## ordered Sn0.25Ge0.75Pb2 (space group P3m1)
PET-MAD-S 1.6 (machine-learned potential) results
formation energy: 0.2 eV per atom